Computed values

SmMn₂Si₂ (space group I4/mmm), Ge-on-Si substitution, 1-in-10 replacement by MACE-MPA-0 (machine-learned potential) -> energy of substitution 0.34 eV
SnGe₂O₆ (space group C2/c), Sb-on-Sn substitution, 1-in-4 replacement by r²SCAN (remark: doubtful) -> energy of substitution 2.24 eV
ilmenite-type MgSiO₃, Bi-on-Mg substitution, 1-in-8 replacement by GGA-PBEsol -> energy of substitution 8.66 eV
γ-NaFeO₂, Mn-on-Fe substitution, 1-in-8 replacement by r²SCAN -> energy of substitution -0.16 eV
Sn3SiO8 (space group Cmmm), N substituting for O (next to 1 Si and 2 Sn), 1 in 16 by GGA-PBE -> energy of substitution 4.26 eV
HfC (space group I4/mmm), O-on-C substitution, doped at 1 in 16, biaxially strained by +1% in the (001) plane by GGA-PBE (remark: doubtful: it includes the strain energy of another functional's geometry) -> energy of substitution -4.16 eV
TaSiC₂ (space group P3m1), Nb-on-Ta substitution (site 1 of 2), +1.5% biaxial strain in the (0001) plane (indexed on the ordered cell), 1 in 8 by GGA-PBE -> energy of substitution 0.05 eV
ScZnAlO₄ (space group R3m), Li-on-Zn substitution, -3% biaxial strain in the (0001) plane (indexed on the ordered cell), 1 in 4 by AM05 (remark: doubtful: it includes the strain energy of another functional's geometry) -> energy of substitution 0.77 eV
Be₂SiGeAs₄ (space group I4̄), Sb-on-Si substitution, 1-in-5 replacement by MACE-MPA-0 (machine-learned potential) -> energy of substitution 0.83 eV
Ti3Co3Ge2Si (space group P3), Al substituting for Ge (next to 6 Co and 3 Ti), 1 in 6 by PET-OMAD-S (machine-learned potential) -> energy of substitution 0.57 eV
TaMo3S8 (space group P-6m2), As substituting for S (site 4 of 4), 1 in 24 by GGA-PBE (remark: doubtful: it includes the strain energy of another functional's geometry) -> energy of substitution 1.89 eV
Ga₃Al₂P₃As₂ (space group Cm), In-on-Ga substitution (next to 4 As), 1-in-9 replacement by PBE+D3(BJ) (remark: doubtful: it includes the strain energy of another functional's geometry) -> energy of substitution 0.49 eV
MoVS₄ (space group P6̄m2), Sb-on-Mo substitution, 1-in-4 replacement by PBE+D3(BJ) -> energy of substitution 5.41 eV
Ba6N2SbBi (space group P-6m2), O substituting for N, 1 in 6 by BLYP (remark: doubtful) -> energy of substitution -3.12 eV
HInO₂ (space group Pmn2₁), F-on-O substitution (4-fold site), 1-in-16 replacement by r²SCAN -> energy of substitution 0.07 eV
InGa₅N₆ (space group R3), C-on-N substitution (site 2 of 4), 1-in-12 replacement by SevenNet-l3i5+D3(BJ) (machine-learned potential) -> energy of substitution 2.58 eV
RbFe₂As₂ (space group I4/mmm), K-on-Rb substitution, 1-in-5 replacement by SevenNet-l3i5 (machine-learned potential) -> energy of substitution -0.04 eV
BAlP₂ (space group P4̄m2), Zn-on-Al substitution, 1-in-8 replacement by PET-OMat-S+D3(BJ) (machine-learned potential) -> energy of substitution 0.60 eV
ordered Ge₁.₅Si₁.₅N₄ (space group C2), Ga-on-Si substitution (site 2 of 2), 1-in-6 replacement by PET-OMat-S (machine-learned potential) -> energy of substitution 2.44 eV
ordered In₀.₅Ga₀.₅N (space group P4̄m2), Sn-on-In substitution, -0.5% biaxial strain in the (001) plane (indexed on the ordered cell), 1 in 8 by PBE+D3(BJ) (remark: doubtful: it includes the strain energy of another functional's geometry) -> energy of substitution 0.62 eV
ordered Ga₀.₂Al₀.₈Sb (space group Cm), Hg-on-Al substitution (site 1 of 2), 1-in-12 replacement by r²SCAN+rVV10 (remark: doubtful: it includes the strain energy of another functional's geometry) -> energy of substitution 1.14 eV
C54 TiSi₂, Nb-on-Ti substitution, 1-in-12 replacement by GGA-PBE -> energy of substitution -0.06 eV
ordered Si₀.₅Ge₀.₅ (space group Amm2), Ga-on-Si substitution (next to 4 Ge), -1.2% biaxial strain in the (100) plane (cubic {110}), 1 in 16 substituted by PET-OMat-S (machine-learned potential) -> energy of substitution 0.22 eV
Li2NbOsO6 (space group R3), Pd substituting for Li (site 1 of 2), 1 in 8 by DFT-LDA (remark: doubtful) -> energy of substitution 4.55 eV
GaAlB₄N₆ (space group Cm), Zn-on-Al substitution, 1-in-6 replacement by GGA-PBE -> energy of substitution 4.12 eV
wurtzite SiC, P-on-Si substitution, 1-in-18 replacement by GGA-PBEsol -> energy of substitution 2.22 eV
Ni₃Al₅ (space group C2/m), Ga-on-Al substitution (next to 7 Al and 5 Ni), 1-in-20 replacement by GGA-PBE (remark: doubtful: it includes the strain energy of another functional's geometry) -> energy of substitution 0.32 eV
CdBeSeTe (space group P3m1), Bi substituting for Se, 1 in 9 by PBEsol+D3(BJ) (remark: doubtful: it includes the strain energy of another functional's geometry) -> energy of substitution 2.92 eV
TiHfCN (space group P4/mmm), W-on-Ti substitution, 1-in-8 replacement by GGA-PBE -> energy of substitution 2.38 eV
Ta₂Si (space group Ibam), Ga-on-Si substitution, doped at 1 in 8, biaxially strained by -1% in the (100) plane by DFT-LDA -> energy of substitution 0.97 eV
PtNiCuAl₃ (space group R3m), Fe-on-Ni substitution, 1-in-4 replacement by optB86b-vdW (remark: doubtful: it includes the strain energy of another functional's geometry) -> energy of substitution 0.62 eV
ordered Ta₀.₅Nb₀.₅Al₃ (space group P4/mmm), Hg-on-Al substitution (next to 8 Al and 4 Ta), 1-in-24 replacement by GGA-PBEsol (remark: doubtful: it includes the strain energy of another functional's geometry) -> energy of substitution 1.28 eV